First-principles data

ordered CdSe0.25Te0.75 (Pm) by DFT (PBEsol) => computed maximum bandgap in the neighbourhood of the Fermi energy 0.420 eV, computed energy gap between occupied and unoccupied states 0.420 eV
ordered GaSe0.875S0.125 (Cm), aluminum substitutional on gallium (site 2 of 8), 1/16 substitution by HSE06@PBE => computed maximum bandgap in the neighbourhood of the Fermi energy 1.678 eV, computed energy gap between occupied and unoccupied states 1.678 eV
Mg2TiGeO6 (R3) by DFT (r2SCAN) => computed maximum bandgap in the neighbourhood of the Fermi energy 3.601 eV, computed energy gap between occupied and unoccupied states 3.601 eV
zinc-blende InP (F-43m) by DFT-LDA => computed maximum bandgap in the neighbourhood of the Fermi energy 0.710 eV, computed energy gap between occupied and unoccupied states 0.710 eV [experiment: band gap 1.35 eV (cubic (-43m))]
Na2Li2Ba3SrH12 (P-4m2), neutral barium-on-sodium antisite defect, 40-atom simulation cell by DFT (PBE) (remark: doubtful: the moment doesn't fit the electron count, so bands are partly filled on this k-mesh) => computed maximum bandgap in the neighbourhood of the Fermi energy 1.704 eV, computed energy gap between occupied and unoccupied states 0.000 eV
YScInN3 (Imm2), Ti substituting for Y, 1 in 5 by DFT (PBEsol) => computed maximum bandgap in the neighbourhood of the Fermi energy 1.020 eV, computed energy gap between occupied and unoccupied states 0.000 eV
Pb5SSe4 (Immm), P substituting for Se (site 1 of 2), 12.5% P by DFT (r2SCAN) => computed maximum bandgap in the neighbourhood of the Fermi energy 0.493 eV, computed energy gap between occupied and unoccupied states 0.000 eV
Cd4SSe2Te (Pm), neutral tellurium-on-selenium antisite defect (site 2 of 2), -1% biaxial strain in the (001) plane of the ordered structure, 32-atom supercell by vdW-DF-C09 => computed maximum bandgap in the neighbourhood of the Fermi energy 0.352 eV, computed energy gap between occupied and unoccupied states 0.352 eV
rhombohedral germanium telluride, neutral tellurium vacancy defect, 32-atom simulation cell by hybrid DFT (HSE06) (remark: doubtful: the step to a band edge, which was taken from another method's bands, may not hold here) => computed maximum bandgap in the neighbourhood of the Fermi energy 0.769 eV, computed energy gap between occupied and unoccupied states 0.769 eV [experiment: undoped GeTe (R3m): optical gap 0.5 eV]
In5BN6 (Cm), neutral N interstitial, 36-atom cell by r2SCAN0+D4 => computed maximum bandgap in the neighbourhood of the Fermi energy 1.095 eV, computed energy gap between occupied and unoccupied states 1.095 eV, net spin magnetic moment per cell 1 μB, largest local magnetic moment (spin contribution) 0.346 μB
NaAgF2 (Pm) by HSE06@PBE => computed maximum bandgap in the neighbourhood of the Fermi energy 2.492 eV, computed energy gap between occupied and unoccupied states 2.492 eV
YScAlN3 (P3m1), neutral yttrium-on-scandium antisite defect, 24-atom simulation cell by hybrid DFT (HSE06) => computed maximum bandgap in the neighbourhood of the Fermi energy 1.373 eV, computed energy gap between occupied and unoccupied states 1.373 eV